Calculated properties

## orthorhombic CuGeO3, temperature: 300 K
r2SCAN+rVV10 results
median speed of the phonons responsible for heat conduction along the easiest heat-flow direction: 3.1 km s⁻¹
median relaxation time τ of the heat carriers in the direction of maximum thermal conductivity: 4.7 ps

## TlTmTe2 (R-3m, rhombohedral), temperature: 300 K
r2SCAN+rVV10 results
a-axis lattice thermal conductivity of a single 100 nm grain: 1.1 W/(m K)
grain-interior phonon thermal conductivity parallel to b at 100 nm grain size: 1.1 W/(m K)
κ_L along c in a single 100 nm grain: 0.79 W/(m K)

## KNa3WO5 (C2/m, monoclinic), negative charge carriers (e⁻)
HSE06 + SOC results
remark: The electrons are so heavy that they may hop rather than move in bands, which the calculation assumes
Seebeck coefficient S at T = 300 K and doping concentration 1e+18 cm⁻³: -755 μV/K
Seebeck coefficient S at T = 300 K and doping concentration 1e+19 cm⁻³: -556 μV/K
Seebeck coefficient S at T = 300 K and doping concentration 1e+20 cm⁻³: -358 μV/K
Seebeck coefficient S at T = 300 K and doping concentration 1e+21 cm⁻³: -160 μV/K

## BaIr4S8 (C2/m)
HSE06 + SOC results
undoped electrical conductivity over relaxation time at 900 K: 0.00032 ×10¹⁸ per Ω m s

## Cs3CdCl5 (I4/mcm, tetragonal), free holes
HSE06 + SOC results
remark: The holes are so heavy that they may hop rather than move in bands, which the calculation assumes
Seebeck coefficient S at T = 600 K and doping concentration 1e+18 cm⁻³: 789 μV/K
Seebeck coefficient S at T = 600 K and doping concentration 1e+19 cm⁻³: 590 μV/K
Seebeck coefficient S at T = 600 K and doping concentration 1e+20 cm⁻³: 391 μV/K
Seebeck coefficient S at T = 600 K and doping concentration 1e+21 cm⁻³: 188 μV/K

## Sr5As2P6 (C2/m, monoclinic), temperature: 600 K
r2SCAN+rVV10 results
cutoff frequency for 50% of the phonon heat transport: 42 1/cm
cutoff frequency for 90% of the phonon heat transport: 113 1/cm

## Ce3(BO3)2Cl3 (P63/m, hexagonal)
r2SCAN+U results
remark: without LO-TO splitting
highest optical phonon frequency at Γ: 1325 1/cm

## Bi3SbS6 (Cmc21)
r2SCAN results
remark: signs depend on the cell's orientation
second harmonic generation (SHG) coefficient d31: 60.1 pm/V
second harmonic generation (SHG) coefficient d33: -31.7 pm/V
second harmonic generation (SHG) coefficient d32: 20.9 pm/V